Relaxed structures from a DFT study of Be on Ga's site at the threading screw (c-type) dislocation in GaN (P63mc)

They can include metastable forms and reference structures, such as a clean host or a free molecule. Learned potentials proposed many of the starting structures, and made any amorphous part.

The defect in the dipole's cell (BeGa335N336, charge -1), relaxed in r2SCAN:
672
Lattice="17.5781 -19.2567 2.5678 20.6375 19.2567 -2.5087 0 0 10.3674" pbc="T T T"
N 15.382 13.299 -1.363
N 16.969 10.535 -1.325
N 23.315 10.561 -1.302
N 24.897 13.327 -1.288
N 20.141 10.55 -1.236
N 18.548 13.312 -1.172
N 21.723 13.323 -1.152
N 23.294 16.092 -0.982
Ga 13.753 8.703 -0.905
Ga 26.528 8.721 -0.897
N 20.119 16.084 -0.932
Ga 15.349 11.454 -0.78
Ga 15.35 5.951 -0.654
Ga 24.938 5.973 -0.693
Ga 16.946 8.703 -0.675
Ga 23.336 8.721 -0.671
Ga 24.928 11.472 -0.732
Ga 20.142 8.713 -0.596
Ga 18.539 11.459 -0.606
Ga 21.734 11.467 -0.592
Ga 18.551 5.96 -0.511
Ga 21.748 5.966 -0.523
Ga 16.936 14.209 -0.549
Ga 23.323 14.22 -0.503
Ga 23.361 3.222 -0.379
Ga 20.128 14.212 -0.446
Ga 16.962 3.212 -0.329
Ga 20.162 3.217 -0.291
N 4.252 3.241 -0.244
Ga 18.518 16.956 -0.22
Ga 21.705 16.964 -0.213
Ga 12.199 0.464 0.023
Ga 15.387 0.468 -0.009
Ga 18.577 0.468 -0.003
Ga 21.768 0.476 -0.005
N 32.811 3.197 0.013
N 7.498 3.231 0.064
N 9.265 0.389 0.238
Ga 2.635 2.288 0.24
Ga 23.394 -2.266 0.368
Ga 5.831 2.287 0.359
Ga 34.456 2.257 0.4
N 28.274 -3.188 0.517
Ga 13.825 -2.284 0.48
N 9.055 5.953 0.509
N 31.239 5.965 0.466
Ga 26.604 -2.248 0.583
N 29.611 3.221 0.601
Ga 31.24 2.203 0.652
N 10.623 8.708 0.707
N 29.66 8.728 0.728
N 29.796 -5.952 0.834
Ga 24.988 -5.008 0.783
N 8.949 -3.146 0.777
N 10.742 3.217 0.813
N 7.431 -5.926 0.919
Ga 12.243 -5.025 0.907
Ga 10.635 -2.244 0.939
Ga 9.053 2.387 0.877
Ga 7.397 5.034 0.879
Ga 32.867 5 0.852
N 28.077 5.959 0.913
N 12.225 5.949 0.979
Ga 10.651 -7.773 1.139
Ga 26.571 -7.774 1.091
N 13.796 8.702 1.051
N 26.49 8.727 1.059
Ga 28.153 -4.993 1.214
N 31.408 -3.183 1.195
Ga 8.989 7.784 1.158
N 15.393 11.448 1.174
N 24.902 11.494 1.223
N 5.815 -3.165 1.32
N 26.518 3.151 1.282
Ga 29.722 5.004 1.299
N 15.376 5.923 1.303
N 24.915 5.945 1.261
N 16.968 8.69 1.279
N 23.32 8.716 1.283
N 18.556 11.465 1.348
Ga 9.063 -4.987 1.362
N 13.803 3.14 1.441
Ga 10.586 5.028 1.397
N 18.557 5.933 1.444
N 21.739 5.941 1.432
N 20.144 8.704 1.358
N 21.729 11.478 1.362
N 16.978 14.228 1.406
Ga 7.479 -7.774 1.495
Ga 29.742 -7.783 1.464
N 34.526 -3.172 1.546
Ga 29.767 -2.22 1.549
N 28.427 0.321 1.471
Ga 12.166 7.792 1.546
Ga 28.119 7.79 1.533
N 20.14 14.236 1.507
N 23.311 14.251 1.452
N 16.976 3.166 1.628
N 23.351 3.168 1.582
Ga 31.331 -5.036 1.725
N 7.165 -0.371 1.668
N 20.161 3.175 1.665
Ga 13.757 10.543 1.664
Ga 26.525 10.558 1.712
N 18.549 16.995 1.734
N 21.716 17.001 1.741
Ga 5.877 -5.033 1.786
N 4.167 -0.391 1.813
Ga 28.156 2.249 1.765
Ga 26.545 5.027 1.785
Ga 15.35 7.786 1.847
Ga 24.938 7.797 1.837
Ga 7.398 -2.253 1.892
N 1.027 -0.41 1.865
N 32.9 -0.39 1.907
N 36.075 -0.413 1.938
N 15.412 0.396 1.946
N 21.775 0.417 1.948
N 24.984 0.39 1.87
Ga 13.755 5.031 1.873
Ga 16.951 10.531 1.905
Ga 23.337 10.553 1.926
Ga 15.365 13.268 1.868
Ga 24.93 13.314 1.939
N 29.623 -0.308 2.012
N 12.251 0.293 1.977
N 18.587 0.416 1.952
Ga 18.549 7.79 1.999
Ga 21.745 7.796 1.996
Ga 20.143 10.544 1.994
Ga 12.233 2.222 2.057
Ga 16.955 5.042 2.097
Ga 23.352 5.042 2.063
Ga 18.542 13.289 2.057
Ga 21.735 13.3 2.077
Ga 4.25 -2.281 2.194
Ga 32.908 -2.304 2.198
Ga 24.966 2.288 2.239
N 2.623 2.351 2.196
Ga 20.154 5.046 2.153
Ga 23.323 16.055 2.244
N 15.401 -16.033 2.316
N 18.614 -16.024 2.259
N 17.014 -2.339 2.273
N 20.205 -2.332 2.251
N 23.413 -2.338 2.324
Ga 8.807 0.345 2.313
Ga 15.385 2.289 2.316
N 5.808 2.38 2.308
Ga 20.128 16.042 2.296
N 13.835 -2.361 2.432
Ga 18.571 2.298 2.388
Ga 21.765 2.301 2.374
N 34.446 2.339 2.358
N 17.004 -13.292 2.508
N 20.215 -13.286 2.516
N 18.61 -5.075 2.482
N 21.809 -5.071 2.53
N 26.655 -2.403 2.547
N 18.609 -10.552 2.609
N 17.009 -7.817 2.63
N 20.212 -7.811 2.618
N 15.417 -5.082 2.582
Ga 2.603 0.461 2.597
Ga 5.719 0.474 2.59
N 31.228 2.393 2.642
N 13.792 -13.299 2.658
N 23.429 -13.288 2.697
N 15.403 -10.557 2.686
N 21.817 -10.549 2.688
N 25.009 -5.064 2.737
Ga 17.006 -0.454 2.694
Ga 26.52 -0.5 2.686
Ga 20.184 -0.449 2.688
Ga 23.373 -0.444 2.701
Ga 34.489 0.439 2.708
Ga 31.375 0.513 2.707
Ga 37.658 0.452 2.679
Ga 17.016 -16.976 2.813
N 13.813 -7.818 2.794
N 23.413 -7.806 2.758
Ga 13.846 -0.459 2.752
N 8.966 2.272 2.832
N 7.426 5.062 2.832
N 32.846 5.063 2.809
N 12.203 -10.54 2.907
N 25.019 -10.549 2.924
N 12.232 -5.092 2.859
N 10.68 -2.421 2.898
N 26.606 -7.796 3.048
Ga 18.615 -3.204 2.972
Ga 21.803 -3.194 3.005
Ga 4.205 3.213 2.982
Ga 15.417 -14.233 3.132
Ga 18.609 -14.223 3.066
N 10.611 -7.773 3.096
Ga 15.443 -3.212 3.064
Ga 10.719 -0.534 3.108
N 9.035 7.771 3.116
Ga 21.797 -14.22 3.153
Ga 17.016 -11.475 3.241
Ga 20.203 -11.467 3.244
Ga 17.026 -5.964 3.202
Ga 20.208 -5.954 3.18
N 28.209 -5.063 3.174
Ga 25.004 -3.175 3.183
Ga 32.858 3.18 3.239
Ga 15.429 -8.726 3.342
Ga 18.613 -8.716 3.258
Ga 21.798 -8.708 3.326
Ga 23.392 -5.945 3.311
N 9.011 -4.992 3.324
Ga 7.38 3.182 3.276
N 29.633 5.009 3.264
Ga 13.826 -11.48 3.388
Ga 23.388 -11.465 3.408
N 29.79 -7.794 3.422
Ga 13.852 -5.978 3.382
Ga 12.302 -3.242 3.363
N 10.63 4.975 3.358
Ga 24.979 -8.707 3.545
N 7.435 -7.757 3.453
N 29.934 -2.458 3.507
N 12.207 7.758 3.504
N 28.07 7.789 3.489
Ga 12.239 -8.711 3.568
Ga 26.561 -5.944 3.621
N 13.79 10.537 3.62
Ga 10.652 -11.476 3.676
Ga 10.655 -5.938 3.725
N 31.414 -5.07 3.677
N 5.846 -4.982 3.745
Ga 28.21 -3.227 3.733
N 27.945 2.199 3.706
N 26.464 5.024 3.738
Ga 8.983 5.931 3.733
Ga 31.282 5.927 3.695
N 26.49 10.561 3.667
N 13.797 4.99 3.83
N 15.377 7.769 3.803
N 24.899 7.797 3.79
N 15.377 13.313 3.82
Ga 9.064 -8.702 3.897
Ga 28.153 -8.707 3.883
N 7.43 -2.172 3.851
Ga 29.61 3.165 3.859
N 21.728 7.791 3.949
Ga 10.576 8.708 3.933
N 16.965 10.541 3.859
N 20.14 10.552 3.947
N 23.315 10.561 3.88
N 24.897 13.327 3.895
Ga 9.08 -3.168 3.982
N 12.242 2.18 4.002
Ga 10.568 3.142 4.005
N 23.308 5.027 4.016
N 18.554 7.782 3.952
Ga 29.702 8.71 3.954
N 18.545 13.316 4.013
N 21.723 13.323 4.031
Ga 29.75 -5.962 4.064
Ga 7.479 -5.935 4.146
N 32.983 -2.268 4.147
N 4.257 -2.234 4.15
Ga 29.669 -0.67 4.132
N 16.967 5.014 4.051
N 20.14 5.026 4.106
Ga 28.106 5.955 4.136
N 24.87 2.247 4.191
Ga 12.157 5.938 4.205
N 23.296 16.091 4.201
N 15.38 2.248 4.27
N 18.554 2.264 4.342
N 21.719 2.269 4.326
Ga 13.752 8.707 4.278
Ga 26.524 8.719 4.287
N 20.121 16.083 4.252
Ga 15.345 11.464 4.402
Ga 31.367 -3.276 4.458
Ga 5.897 -3.179 4.544
N 2.649 0.501 4.55
N 5.851 0.536 4.522
Ga 26.509 3.221 4.538
Ga 15.347 5.954 4.529
Ga 24.928 5.973 4.487
Ga 16.943 8.707 4.508
Ga 23.334 8.721 4.511
Ga 24.928 11.471 4.451
N 26.252 -0.623 4.573
N 16.964 -0.494 4.648
N 20.132 -0.491 4.638
N 23.265 -0.495 4.643
N 37.677 0.491 4.632
Ga 20.14 8.715 4.587
Ga 18.537 11.462 4.577
Ga 21.733 11.468 4.591
Ga 16.932 14.216 4.637
N 13.771 -0.509 4.708
N 31.279 0.389 4.675
N 34.497 0.482 4.656
Ga 13.744 3.203 4.663
Ga 18.545 5.964 4.673
Ga 21.741 5.969 4.661
Ga 20.128 14.213 4.737
Ga 23.323 14.219 4.681
N 17.009 -16.918 4.769
Ga 34.521 -3.225 4.776
Ga 23.332 3.223 4.813
N 18.588 -3.234 4.927
Ga 7.508 -0.404 4.906
Ga 27.847 0.422 4.897
N 4.253 3.241 4.939
Ga 16.954 3.215 4.854
Ga 20.145 3.222 4.894
N 18.607 -14.177 5.02
N 15.386 -3.236 5.02
N 21.787 -3.235 4.959
Ga 4.26 -0.45 5.046
Ga 18.521 16.959 4.963
Ga 21.707 16.964 4.97
N 15.406 -14.185 5.087
N 21.805 -14.166 5.107
N 20.205 -5.971 5.134
N 24.99 -3.251 5.14
Ga 1.059 -0.461 5.093
Ga 32.886 -0.494 5.118
N 10.465 -0.406 5.089
N 17.006 -11.447 5.194
N 20.21 -11.441 5.198
N 18.607 -8.709 5.211
N 17 -5.973 5.156
Ga 36.086 -0.472 5.165
Ga 12.196 0.464 5.206
Ga 15.379 0.468 5.174
Ga 18.555 0.468 5.179
Ga 21.715 0.474 5.177
Ga 24.854 0.474 5.162
N 7.498 3.232 5.248
N 32.79 3.185 5.201
N 13.803 -11.452 5.343
N 15.402 -8.712 5.296
N 21.813 -8.71 5.28
N 13.793 -5.968 5.339
N 23.411 -5.976 5.267
N 12.165 -3.209 5.327
N 23.415 -11.448 5.363
N 9.264 0.389 5.42
Ga 2.636 2.288 5.423
Ga 15.413 -16.065 5.542
Ga 18.602 -16.052 5.487
N 12.198 -8.708 5.525
N 25.02 -8.714 5.503
Ga 17.001 -2.286 5.502
Ga 20.185 -2.283 5.479
Ga 23.369 -2.27 5.546
Ga 5.831 2.287 5.543
N 10.607 -11.474 5.633
N 26.626 -5.949 5.579
Ga 34.451 2.258 5.58
Ga 17.01 -13.307 5.737
Ga 20.195 -13.298 5.745
N 10.59 -5.938 5.685
Ga 18.606 -5.04 5.711
N 28.269 -3.14 5.696
Ga 13.822 -2.285 5.664
N 9.055 5.954 5.693
N 31.228 5.956 5.651
Ga 18.606 -10.549 5.839
N 28.202 -8.721 5.84
Ga 20.202 -7.792 5.847
Ga 15.423 -5.042 5.812
Ga 21.793 -5.035 5.758
Ga 26.546 -2.267 5.779
N 29.557 3.185 5.812
Ga 13.826 -13.314 5.883
Ga 23.38 -13.3 5.923
Ga 15.42 -10.555 5.915
Ga 21.794 -10.545 5.918
N 9.021 -8.703 5.853
Ga 17.016 -7.797 5.86
Ga 31.213 2.187 5.857
N 10.622 8.71 5.89
N 29.661 8.733 5.911
Ga 13.83 -7.798 6.024
Ga 23.388 -7.79 5.988
N 29.793 -5.941 6.02
Ga 24.97 -5.028 5.97
N 8.948 -3.148 5.961
N 10.74 3.218 5.996
Ga 32.861 4.995 6.032
Ga 12.235 -10.556 6.135
N 7.431 -5.928 6.103
Ga 12.242 -5.027 6.091
Ga 10.633 -2.245 6.123
Ga 9.053 2.387 6.061
Ga 7.397 5.035 6.062
N 28.066 5.979 6.09
Ga 24.982 -10.548 6.151
N 12.223 5.95 6.162
N 13.793 8.705 6.234
N 26.487 8.737 6.243
Ga 10.649 -7.776 6.322
Ga 26.572 -7.771 6.275
Ga 8.989 7.784 6.341
Ga 28.157 -4.962 6.389
N 31.373 -3.137 6.403
N 24.882 5.991 6.442
N 15.39 11.449 6.356
N 24.9 11.499 6.407
Ga 9.063 -4.988 6.546
N 5.816 -3.166 6.503
N 26.444 3.281 6.486
Ga 29.7 5.003 6.469
N 15.372 5.925 6.486
N 16.965 8.692 6.462
N 20.138 8.71 6.541
N 23.307 8.734 6.465
N 18.553 11.469 6.531
N 21.723 11.486 6.545
Ga 29.739 -7.774 6.65
N 13.799 3.141 6.624
Ga 10.585 5.028 6.58
N 18.551 5.936 6.628
N 21.726 5.952 6.616
N 16.972 14.233 6.591
N 23.309 14.254 6.636
Ga 7.479 -7.776 6.678
N 34.525 -3.165 6.733
N 27.531 0.597 6.673
Ga 12.165 7.793 6.73
Ga 28.119 7.803 6.716
N 20.136 14.24 6.691
N 16.968 3.169 6.811
N 23.315 3.189 6.768
Ga 13.754 10.546 6.846
Ga 31.323 -5.012 6.902
Ga 29.787 -2.09 6.862
N 7.165 -0.372 6.851
N 20.144 3.182 6.85
Ga 26.524 10.565 6.895
N 18.541 16.997 6.917
N 21.712 17.003 6.925
Ga 5.877 -5.034 6.97
N 1.038 -0.41 7.048
N 4.171 -0.392 6.996
Ga 28.057 2.294 6.959
Ga 26.513 5.1 6.974
Ga 15.348 7.788 7.031
Ga 24.924 7.824 7.022
Ga 15.362 13.266 7.05
Ga 7.398 -2.254 7.076
N 32.971 -0.35 7.08
N 36.103 -0.41 7.123
N 15.401 0.397 7.13
N 18.558 0.419 7.135
N 21.7 0.423 7.133
N 24.787 0.403 7.107
Ga 13.753 5.032 7.056
Ga 16.949 10.532 7.088
Ga 23.331 10.564 7.11
Ga 24.929 13.317 7.123
N 12.246 0.293 7.162
Ga 12.23 2.222 7.241
Ga 23.34 5.057 7.244
Ga 18.546 7.792 7.183
Ga 21.74 7.804 7.179
Ga 20.139 10.548 7.177
Ga 18.538 13.293 7.241
Ga 16.952 5.044 7.28
Ga 20.148 5.05 7.337
Ga 21.731 13.305 7.261
N 18.614 -16.024 7.442
Ga 4.251 -2.281 7.378
N 20.186 -2.334 7.436
Ga 32.914 -2.264 7.375
Ga 24.946 2.303 7.392
N 2.629 2.351 7.379
Ga 23.32 16.057 7.428
N 15.398 -16.033 7.499
N 17.005 -2.34 7.458
N 23.37 -2.342 7.506
N 29.89 -0.287 7.494
Ga 8.806 0.345 7.496
Ga 15.38 2.29 7.5
N 5.811 2.38 7.492
N 34.475 2.353 7.54
Ga 20.122 16.046 7.479
N 13.831 -2.361 7.616
Ga 18.562 2.3 7.572
Ga 21.75 2.304 7.554
N 17.003 -13.293 7.691
N 20.215 -13.286 7.7
N 18.605 -5.079 7.665
N 21.799 -5.078 7.713
N 13.786 -13.303 7.84
N 18.608 -10.554 7.793
N 17.007 -7.819 7.814
N 20.209 -7.815 7.801
N 15.414 -5.084 7.766
N 26.587 -2.336 7.752
Ga 26.458 -0.397 7.817
Ga 2.609 0.462 7.782
Ga 5.721 0.474 7.774
N 31.289 2.449 7.841
N 23.428 -13.288 7.881
N 15.401 -10.56 7.869
N 21.816 -10.549 7.872
N 23.411 -7.807 7.943
N 24.997 -5.061 7.926
Ga 13.84 -0.459 7.936
Ga 16.99 -0.455 7.879
Ga 20.146 -0.451 7.875
Ga 23.28 -0.449 7.891
Ga 34.528 0.451 7.896
Ga 37.674 0.454 7.865
Ga 17.016 -16.975 7.995
N 13.811 -7.82 7.978
N 12.23 -5.092 8.043
Ga 31.474 0.567 7.967
N 8.968 2.271 8.016
N 7.427 5.062 8.016
N 32.866 5.095 7.988
N 12.2 -10.544 8.091
N 25.019 -10.548 8.107
N 10.678 -2.421 8.083
Ga 18.609 -14.223 8.249
N 26.604 -7.792 8.231
Ga 15.438 -3.214 8.248
Ga 18.604 -3.208 8.156
Ga 21.782 -3.203 8.187
Ga 4.208 3.214 8.166
Ga 15.415 -14.233 8.314
Ga 21.797 -14.219 8.337
N 10.611 -7.772 8.279
N 28.196 -5.04 8.348
Ga 24.976 -3.167 8.35
Ga 10.716 -0.535 8.293
N 9.035 7.77 8.3
Ga 17.015 -11.476 8.424
Ga 20.203 -11.468 8.428
Ga 18.611 -8.718 8.442
Ga 17.022 -5.967 8.386
Ga 20.202 -5.959 8.364
Ga 32.914 3.221 8.419
N 29.653 5.046 8.427
Ga 15.427 -8.728 8.525
Ga 21.796 -8.709 8.51
Ga 23.385 -5.946 8.496
N 9.01 -4.992 8.507
Ga 12.3 -3.243 8.547
Ga 7.382 3.182 8.46
N 10.631 4.974 8.543
Ga 13.824 -11.482 8.571
Ga 23.388 -11.465 8.592
N 7.435 -7.754 8.636
N 29.784 -7.786 8.607
Ga 13.85 -5.979 8.566
Ga 24.978 -8.706 8.728
N 12.207 7.756 8.688
N 28.075 7.795 8.674
Ga 12.237 -8.713 8.751
Ga 26.558 -5.938 8.796
N 31.411 -5.077 8.848
N 29.881 -2.439 8.839
N 13.793 10.531 8.803
Ga 10.649 -11.48 8.857
Ga 10.655 -5.937 8.909
N 5.845 -4.98 8.929
Ga 28.178 -3.202 8.91
N 28.064 2.264 8.921
N 26.484 5.04 8.936
Ga 8.983 5.93 8.917
Ga 31.299 5.95 8.873
N 26.49 10.563 8.851
N 7.429 -2.172 9.035
Be 30.11 -0.839 8.987
Ga 29.725 3.215 9.002
N 13.799 4.988 9.014
N 15.38 7.766 8.987
N 24.902 7.799 8.977
Ga 9.065 -8.699 9.08
Ga 28.151 -8.704 9.066
N 18.557 7.778 9.136
N 21.731 7.79 9.133
Ga 10.576 8.706 9.117
Ga 29.706 8.716 9.139
Ga 29.739 -5.95 9.242
Ga 9.079 -3.167 9.166
N 12.246 2.179 9.187
Ga 10.571 3.142 9.19
N 16.971 5.012 9.235
N 23.319 5.029 9.201
Ga 7.478 -5.933 9.33
N 32.967 -2.256 9.321
N 4.255 -2.233 9.334
N 20.147 5.023 9.291
Ga 28.127 5.962 9.324
N 24.917 2.271 9.358
Ga 12.159 5.936 9.39
N 15.387 2.248 9.455
N 18.566 2.263 9.527
N 21.746 2.268 9.511
Ga 31.367 -3.298 9.629
Ga 5.896 -3.177 9.728
N 2.644 0.501 9.735
N 5.85 0.535 9.707
Ga 26.551 3.233 9.695
N 16.979 -0.492 9.834
N 20.169 -0.485 9.831
N 23.357 -0.486 9.846
N 26.579 -0.447 9.802
N 37.666 0.491 9.819
Ga 13.749 3.202 9.847
N 13.777 -0.508 9.893
N 31.17 0.355 9.915
N 34.462 0.479 9.851
Ga 28.202 0.556 9.862
N 17.022 -16.915 9.952
Ga 34.508 -3.217 9.955
N 18.598 -3.23 10.111
N 21.807 -3.226 10.146
Ga 7.508 -0.403 10.09
N 18.612 -14.174 10.204
N 15.391 -3.234 10.204
Ga 4.258 -0.45 10.23
N 15.416 -14.175 10.27
N 21.807 -14.166 10.29
N 17.004 -5.969 10.34
N 20.211 -5.966 10.319
N 25.033 -3.207 10.315
Ga 1.052 -0.461 10.277
Ga 32.835 -0.499 10.314
Ga 36.068 -0.472 10.349
N 10.466 -0.405 10.274
Ga 24.971 0.497 10.274
N 17.011 -11.442 10.378
N 20.213 -11.438 10.381
N 18.611 -8.705 10.395
N 13.811 -11.438 10.526
N 23.415 -11.447 10.546
N 15.406 -8.706 10.479
N 21.818 -8.704 10.464
N 13.796 -5.964 10.522
N 23.424 -5.96 10.453
N 12.167 -3.207 10.511
Ga 15.434 -16.054 10.726
Ga 18.611 -16.049 10.671
N 12.201 -8.701 10.708
N 25.02 -8.715 10.685
Ga 17.008 -2.285 10.686
Ga 20.198 -2.281 10.663
N 10.614 -11.457 10.814
N 26.627 -5.955 10.758
Ga 17.018 -13.301 10.921
Ga 20.199 -13.295 10.929
N 10.591 -5.935 10.868
Ga 18.611 -5.036 10.895
Ga 21.8 -5.029 10.944
Ga 18.61 -10.545 11.023
N 9.022 -8.698 11.037
N 28.201 -8.724 11.024
Ga 17.019 -7.793 11.044
Ga 20.206 -7.788 11.032
Ga 15.426 -5.04 10.996
Ga 13.842 -13.296 11.067
Ga 23.381 -13.299 11.107
Ga 15.427 -10.547 11.099
Ga 21.797 -10.541 11.101
Ga 13.833 -7.793 11.208
Ga 23.394 -7.781 11.172
Ga 12.241 -10.546 11.318
Ga 24.983 -10.548 11.335
